DFT results

When Ba$_{3}$CeNiO$_{6}$ [R-3c, #167] is calculated with DFT-r2SCAN, the density is 6.56 g/cm³, the energy above competing phases is 17 meV/atom and the cohesive energy is 5.69 eV/atom.
When Lu$_{5}$AgSe$_{8}$ [P-1, #2] is calculated with r²SCAN+rVV10, the density is 7.51 g/cm³, the energy above competing phases is 38 meV/atom and the cohesive energy is 5.26 eV/atom.
When Be$_{2}$MoI$_{2}$Cl$_{5}$ [Pc, #7] is calculated with r²SCAN+U, the density is 3.00 g/cm³ and the energy above competing phases is 36 meV/atom.
When CaGdTi3N5 [R3m] is calculated with DFT-r2SCAN, the density is 6.07 g/cm³, the energy above competing phases is 74 meV/atom, the cohesive energy is 6.13 eV/atom and the states at Fermi level is 0.30 per eV per atom.
We ran DFT-r2SCAN on CaCu5-type ThNi$_{5}$ and found that its density is 10.60 g/cm³, its energy above competing phases is -55 meV/atom, its cohesive energy is 5.23 eV/atom and its states at Fermi level is 0.78 per eV per atom.
We ran DFT-r2SCAN on TiAuSn [F-43m] and found that its density is 9.45 g/cm³, its energy above competing phases is 97 meV/atom, its cohesive energy is 4.06 eV/atom and its states at Fermi level is 1.46 per eV per atom.
We ran r²SCAN+rVV10 on Ag$_{2}$CdSe$_{2}$ [P2$_{1}$, #4] and found that its density is 7.02 g/cm³, its cohesive energy is 2.95 eV/atom and its states at Fermi level is 0.01 per eV per atom.
We ran DFT-PBE on Ba$_{2}$TmBiO$_{6}$ [C2/m, #12] and found that its density is 7.79 g/cm³ and its energy above competing phases is -81 meV/atom.
We ran DFT-r2SCAN on MnScO$_{4}$ [I4$_{1}$/a, #88] and found that its density is 4.42 g/cm³, its energy above competing phases is 177 meV/atom and its cohesive energy is 5.56 eV/atom.
We ran DFT-PBE on BaAu$_{2}$O$_{4}$ [I4$_{1}$/a, #88] and found that its density is 8.92 g/cm³, its energy above competing phases is -217 meV/atom and its cohesive energy is 4.01 eV/atom.
When W$_{2}$FeNiB$_{2}$ [Pmn2$_{1}$, #31] is calculated with DFT-r2SCAN, the density is 13.52 g/cm³, the energy above competing phases is 57 meV/atom, the cohesive energy is 6.60 eV/atom and the states at Fermi level is 0.35 per eV per atom.
We ran DFT-r2SCAN on TiCuGa [P6$_{3}$/mmc, #194] and found that its density is 6.99 g/cm³, its energy above competing phases is -27 meV/atom, its cohesive energy is 4.19 eV/atom and its states at Fermi level is 0.61 per eV per atom.
When half-Heusler ScRhTe is calculated with DFT-PBE, the density is 7.28 g/cm³, the energy above competing phases is -116 meV/atom and the cohesive energy is 5.15 eV/atom.
We ran r²SCAN+rVV10 on BiAl2AsO6 [P-1] and found that its density is 5.51 g/cm³ and its cohesive energy is 5.36 eV/atom.
When ZrMnBe [Cmcm, #63] (spin polarization neglected) is calculated with DFT-r2SCAN, the density is 6.39 g/cm³, the cohesive energy is 4.24 eV/atom and the states at Fermi level is 0.705 per eV per atom.
We ran r²SCAN+rVV10 on CsSbTeSe [Pm] and found that its density is 4.88 g/cm³, its energy above competing phases is 47 meV/atom and its cohesive energy is 2.89 eV/atom.
As measured, Mn2V2O7 (thortveitite type, C2/m) has a density of 3.79 g/cm³ (pycnometry). We ran r²SCAN+U on Mn$_{2}$V$_{2}$O$_{7}$ [P-31m, #162] and found that its density is 3.27 g/cm³ and its energy above competing phases is 17 meV/atom.
When Si2O3Br2 [I41] is calculated with DFT-r2SCAN, the density is 2.85 g/cm³, the energy above competing phases is 42 meV/atom and the cohesive energy is 5.16 eV/atom.
When Li$_{3}$PS$_{4}$ [P-43m, #215] is calculated with r²SCAN+rVV10, the density is 1.44 g/cm³, the energy above competing phases is 35 meV/atom and the cohesive energy is 3.63 eV/atom.
When HfAsTe [Immm, #71] is calculated with r²SCAN+rVV10, the density is 9.50 g/cm³, the energy above competing phases is 1 meV/atom, the cohesive energy is 5.01 eV/atom and the states at Fermi level is 0.11 per eV per atom.
We ran DFT-r2SCAN on Pd$_{6}$Ag$_{2}$B [P-3m1, #164] and found that its density is 10.83 g/cm³, its cohesive energy is 4.24 eV/atom and its states at Fermi level is 0.30 per eV per atom.
We ran DFT-r2SCAN on Rb$_{2}$MnVO$_{4}$ [I-4, #82] and found that its density is 4.15 g/cm³ and its cohesive energy is 4.77 eV/atom.
We ran DFT-r2SCAN on PdGeSe [Pca2$_{1}$, #29] and found that its density is 7.62 g/cm³, its energy above competing phases is 5 meV/atom, its cohesive energy is 3.94 eV/atom and its states at Fermi level is 0.02 per eV per atom.
When K$_{2}$CoMnS$_{4}$ [C222, #21] is calculated with DFT-r2SCAN, the density is 2.96 g/cm³, the energy above competing phases is 83 meV/atom, the cohesive energy is 3.62 eV/atom and the states at Fermi level is 0.27 per eV per atom.
When SrAu$_{5}$ [P6/mmm, #191] is calculated with DFT-PBE, the density is 13.56 g/cm³, the energy above competing phases is -84 meV/atom, the cohesive energy is 3.27 eV/atom and the states at Fermi level is 0.35 per eV per atom.
We ran r²SCAN+U on GdTiSbO$_{6}$ [P312, #149] and found that its density is 6.10 g/cm³ and its energy above competing phases is 14 meV/atom.
When LiAg$_{2}$Al [Fm-3m, #225] is calculated with DFT-PBE, the density is 6.50 g/cm³, the energy above competing phases is -89 meV/atom, the cohesive energy is 2.78 eV/atom and the states at Fermi level is 0.28 per eV per atom.
We ran DFT-PBE on CoPdP [P4/nmm, #129] and found that its density is 8.57 g/cm³, its energy above competing phases is -65 meV/atom, its cohesive energy is 4.68 eV/atom and its states at Fermi level is 0.24 per eV per atom.
When (POBr$_{3}$)$_{2}$(Br$_{2}$) [P-1, #2] is calculated with r²SCAN+D4, the density is 3.15 g/cm³.
When Ca2InF7 [Aem2] is calculated with DFT-r2SCAN, the density is 4.44 g/cm³, the energy above competing phases is 12 meV/atom and the cohesive energy is 4.93 eV/atom.
We ran DFT-r2SCAN on ReN$_{2}$ [P2$_{1}$/c, #14] and found that its density is 11.01 g/cm³, its energy above competing phases is 898 meV/atom and its states at Fermi level is 0.19 per eV per atom.
When CsAs$_{4}$O$_{6}$F [C2/m, #12] is calculated with r²SCAN+rVV10, the density is 4.34 g/cm³, the energy above competing phases is 5 meV/atom and the cohesive energy is 4.15 eV/atom.